Na2LaSbTe3S in Pm was studied in GGA-PBEsol, where its one-third of the trace of the high-frequency dielectric tensor equals 9.673 and its static refractive index n(0) averaged over directions equals 3.110.

Within GGA-PBEsol, ScAg3P2O8 in C2/m is found to have a one-third of the trace of the high-frequency dielectric tensor of 4.191 and a static refractive index n(0) averaged over directions of 2.047.

Within GGA-PBEsol, Rb3KZnP2 in R3m (remark: doubtful) is found to have a one-third of the trace of the high-frequency dielectric tensor of 4.823 and a static refractive index n(0) averaged over directions of 2.196.

Within GGA-PBEsol, Be3HgTe3S in R3m (remark: doubtful) is found to have a one-third of the trace of the high-frequency dielectric tensor of 8.993 and a static refractive index n(0) averaged over directions of 2.999.

IrPTe in Pmn2_1 was studied in SOGGA (remark: doubtful), where its one-third of the trace of the high-frequency dielectric tensor equals 18.32 and its static refractive index n(0) averaged over directions equals 4.281.

Within BLYP, Mg3BN3 in P4/mmm (remark: doubtful) is found to have a one-third of the trace of the high-frequency dielectric tensor of 4.889 and a static refractive index n(0) averaged over directions of 2.211.

Within GGA-PBEsol, AgBC4P3N in R3m is found to have a one-third of the trace of the high-frequency dielectric tensor of 3.572, a static refractive index n(0) averaged over directions of 1.890 and a birefringence Δn (ne − no) of -0.235.

Within GGA-PBEsol, Sn2SO3 in R-3m is found to have a one-third of the trace of the high-frequency dielectric tensor of 4.652 and a static refractive index n(0) averaged over directions of 2.157.